{"formula": "the Σ3 (112)[1-10] symmetric tilt grain boundary in diamond-cubic Si", "xc": "r2SCAN", "remark": "from thin grains and few k-points, so it can be tenths of an eV off; a lower structure may exist; the cell has a built-in field", "highest occupied level vs. bulk VBM [eV]": -0.16, "lowest unoccupied level minus the bulk CBM [eV]": 0.17}
{"formula": "amorphous Al2O3 between Pt(111) electrodes", "case": "Al atom (bonded to 5 O at 1.73 to 2.00 Å; 4.1 Å into the amorphous Al2O3 from the electrode's outer plane) in a stack", "xc": "PBEsol ΔSCF on r²SCAN geometries", "remark": "atoms' shifts narrowly missed their lab check; one small model of the interface; the oxide's binding energies are probably too high", "Al 2p XPS peak position in binding energy (EF = 0, calibrated to one measured peak) [eV]": 73.30}
{"formula": "reaction Ru(Me-amd)2(CO)2* + O* → Ru(Me-amd)(CO)2* + CH3NC(CH3)(O)NCH3* on Ru(10-15)", "case": "Me-amd: N,N'-dimethylacetamidinate", "xc": "r²SCAN+rVV10//rev-vdW-DF2", "remark": "the same calculation in rev-vdW-DF2 missed its lab check; a much lower path may exist; only an estimate, as no saddle converged; further bonds break past the saddle", "reaction barrier referenced to the separately adsorbed reactants [eV]": 2.74}
{"formula": "adlayer of CoCp on Co(0001)", "case": "in-plane cell area 1.33 nm²", "xc": "rev-vdW-DF2", "WF at 0.8 per nm² [eV]": 4.64, "average Bader charge per adsorbate at a coverage of 0.8 nm⁻² [e]": 0.12, "WF at 1.5 per nm² [eV]": 4.44, "average Bader charge per adsorbate at a coverage of 1.5 nm⁻² [e]": 0.04, "WF at 2.3 per nm² [eV]": 4.32, "average Bader charge per adsorbate at a coverage of 2.3 nm⁻² [e]": 0.01}
{"formula": "Cl-covered Ge(001)-2×1", "case": "reaction P(SiH3)3(g) + Cl* → P(SiH3)2* + SiH3Cl(g) (exchange with a surface group; the two bonds swap partners) at a surface Ge atom, 2.56 nm² cell", "xc": "transition-state theory on rev-vdW-DF2//r²SCAN+rVV10", "remark": "not checked against measurements", "log10 of the reaction rate per free site in s⁻¹ from the gas at 1 Torr and 300 °C": -4.8, "log10 of the reaction rate per free site in s⁻¹ from the gas at 1 Torr and 400 °C": -4.2, "log10 of the reaction rate per free site in s⁻¹ from the gas at 1 Torr and 500 °C": -3.8, "base-10 logarithm of the rate constant (s⁻¹) at 300 °C, with the adsorbed state as the initial state": 5.1, "base-10 logarithm of the rate constant (s⁻¹) at 400 °C, with the adsorbed state as the initial state": 6.0, "base-10 logarithm of the rate constant (s⁻¹) at 500 °C, with the adsorbed state as the initial state": 6.6}
{"formula": "khatyrkite (CuAl₂)", "case": "rhodium substitutional on copper", "xc": "PBEsol", "remark": "not checked against measurements", "V_rel [Å³]": 2.9, "rate of change of formation energy with (001) in-plane biaxial tensile strain [meV/%]": -21, "formation energy change per unit tensile strain under [100] uniaxial stress [meV/%]": -7}
{"formula": "wurtzite ZnO", "case": "potassium substitutional on zinc, charge -1, atom: O with 3 Zn at 1.90 to 1.91 Å and 1 K at 2.42 Å, 2.4 Å from the defect", "xc": "r²SCAN ΔSCF", "remark": "such values missed their lab check", "O 1s core-level shift relative to the perfect crystal [eV]": -1.22, "O 1s initial-state CLS vs. defect-free bulk [eV]": -1.36, "final-state contribution to the O 1s core-level shift relative to the perfect crystal [eV]": 0.14}
{"formula": "4H-SiC", "case": "copper substitutional on silicon, 4H polytype, charge 0, spin 3/2, on the hexagonal site of Si, about C3v symmetry, nucleus: Si with 4 C at 1.86 to 1.89 Å, 3.09 Å from the atom with the most spin, mean of 6 alike", "xc": "r²SCAN on HSE06 geometries", "remark": "the isotropic part lacks core polarization", "²⁹Si isotropic hyperfine coupling constant [MHz]": 4.55, "b(²⁹Si) (A∥ = a + 2b) [MHz]": -0.52}
{"formula": "reaction Ni(tmeda)Cl2* → Ni(CH3N(CH3)CH2CHN(CH3)CH3)Cl2* + H* on Al/Ni-terminated NiAl(110) precovered with 12.2 Al per nm²", "case": "1.64 nm² cell, tmeda: tetramethylethylenediamine", "xc": "optB88-vdW//rev-vdW-DF2", "remark": "the same calculation in rev-vdW-DF2 missed its lab check on clean surfaces' barriers; the surface itself rearranges; only an estimate, as no saddle converged; it binds differently on the clean surface", "ΔEa,app (covered − clean), with gas-phase reference states [eV]": -1.75}
{"formula": "reactant complex of the gas-phase abstraction Ru(PhEt)(chd) + H → Ru(cyclo[CH2CHCHCHCHCH])(PhEt) + H2", "case": "doublet; PhEt: ethylbenzene, chd: 1,3-cyclohexadiene", "xc": "ωB97X-D3(BJ)", "ΔS with respect to the free reactants at 298 K and 1 bar [J/(mol K)]": -97.2, "length of the additional Ru-H bond between the two reactants [Å]": 1.56, "MBO(Ru–H) for the additional bond between reactants 1 and 2": 0.83, "net charge of the first reactant fragment from Hirshfeld population analysis [e]": 0.07, "integrated spin density on the atoms of reactant 1": 1.00}
{"formula": "initially unpassivated RuAl(110) with iodine adsorbed to an areal density of 1.0 atoms/nm²", "case": "surface area of 1.00 nm² per cell", "xc": "rev-vdW-DF2//r²SCAN+rVV10", "remark": "its electronic state is in doubt; r2SCAN+rVV10 missed its lab check on level shifts; r2SCAN+rVV10's magnetism here may be an artefact", "surface work function [eV]": 4.87, "shift in work function (ΔΦ) caused by the surface modification [eV]": -0.06}
{"formula": "periclase (MgO)", "case": "erbium substitutional on magnesium, charge state +1, free-carrier scattering neglected, defect concentration 1 × 10²⁰ cm⁻³", "xc": "PBEsol (partly with r²SCAN force constants) + T-matrix and Boltzmann transport", "remark": "the same calculation in r2SCAN missed its lab check on dopants that give free carriers; the defect's scattering is probably a little low", "lattice thermal conductivity κL at room temperature including only the force-constant perturbation of the defect [W/(m K)]": 46.2}
{"formula": "amorphous Si3N4 with 4.3 NH2 and 4.3 NH per nm², carrying the product of N-H* + RuCp2 → N-Ru(C5H5)* + CpH", "case": "reaction Ru(C5H5)* + H2 → RuH* + CpH, 1.16 nm² cell", "xc": "HSE06-D3(BJ)//r²SCAN+rVV10", "remark": "not checked against measurements; from a constrained structure, not a true saddle; its edge-sharing tetrahedra may be unusually reactive; one patch of a glass that a learned potential made; the reference surface relaxed to a lower form; the slab has a lower form; the surface rearranged as it relaxed", "Ea from the adsorbed state [eV]": 0.83, "ΔE‡ relative to the separated reactants [eV]": 0.72}
{"formula": "bare W(110)", "case": "reaction HfCl4 → HfCl3* + Cl* at a full inhibitor layer of pentanenitrile (bound by BuCN → C5H8N* + ½ H2; 2.7 per nm²), 1.48 nm² cell", "xc": "r²SCAN+rVV10", "remark": "not checked against measurements", "energy change of reaction from isolated reactants to adsorbed products [eV]": -1.07}
{"formula": "a-InGaZnO₄", "case": "reaction Zn-O + H2O → Zn-OH + H-O of one molecule with one Zn-O bond, at one 1.98 Å bond picked as typical, with the attacked Zn bonded to 4 O, and the leaving O to 3 Zn and 1 In at angles of 86°, 109° and 114° to the bond, before the molecule comes", "xc": "r²SCAN+rVV10", "remark": "a learned potential made the glass", "net Bader charge of the zinc atom under attack [e]": 1.28, "Bader charge of the leaving oxygen [e]": -1.26}
{"formula": "2×1-reconstructed Si₀.₅Ge₀.₅(100) surface, one Cl per dimer atom, after 4.9 Cl per square nanometre are replaced by F", "case": "surface area of 1.23 nm² per cell", "xc": "r²SCAN+rVV10", "remark": "a rebuilt layer, which a real surface needn't reach; from a provisional projection; one random arrangement of the alloy", "bond-averaged ICOHP before surface treatment for the surviving backbonds to Ge and Si of a surface Si atom to which the treatment attaches 1 F [eV]": -5.27, "bond-averaged ICOHP after surface treatment for the surviving backbonds to Ge and Si of a surface Si atom with 1 newly attached F [eV]": -4.87}